Computed values

| formula | system | method | remark | result |
|---|---|---|---|---|
| bare GaN(10-10) | C atom (in CH3; bonded to 3 H, and to Ga of the surface) of reacted SiMe3(NMe2) (split into C4H12NSi (on Ga and N) and CH3 (on Ga)), coverage 1.01 per nm² | PBEsol ΔSCF on r2SCAN+rVV10 geometries | its lab check passed, but had no case like this; other products may be lower | BE(C 1s) relative to E<sub>vac</sub> of the surface prior to adsorption (single-line experimental calibration) 288.70 eV |
| unsupported 8-cation-layer HfO<sub>2</sub> (100) slab cleaved from the cubic Fm-3m phase | clean slab with symmetry constraints | PBEsol on r2SCAN+rVV10 geometries | not checked against measurements; keeps its phase only while its symmetry is held | γ<sub>surf</sub> (mean of both faces) 2.52 J/m^2; ΔE<sub>tot</sub> w.r.t. the bulk P21/c phase 702.6 meV per cation; absolute vacuum-level difference between the two surfaces 0.00 eV |
| InGaZnO<sub>4</sub> (R3m) containing 3.1×10²¹ cm⁻³ of Ge_Zn defects (25% of Zn sites) | periodically doped crystal, Ga and Zn segregated by layer, neutral dopants, cell held at the pristine r2SCAN size and shape, no spin-orbit interaction | LAK on r2SCAN geometries | the same calculation in HSE06 missed its lab check | theoretical E<sub>g</sub>(charged) − E<sub>g</sub>(neutral) for the undoped host with as many extra electrons in jellium 0.035 eV; absorption-edge upshift ΔE (undoped host + jellium, same electron concentration n) 2.733 eV; electron optical effective mass (undoped host, same electron concentration, jellium background) 0.771 m0; unscreened ħω_p (undoped host, same electron count, jellium background) 3.31 eV |
| the reactant complex of the gas-phase protolysis TaCl5 + H2O2 → Ta(OOH)Cl4 + HCl | singlet | ωB97X-D3(BJ) | - | Ta-Cl bond length (bond that breaks during the reaction) 2.36 Å; Mayer bond order of the reaction's scissile Ta–Cl bond 1.01; H-O bond length (bond that breaks during the reaction) 0.98 Å; Mayer bond order of the reaction's scissile H–O bond 0.93; Ta-O internuclear distance for the bond formed in going from reactants to products 2.33 Å; Mayer bond order of the Ta–O bond formed in the reaction 0.36 |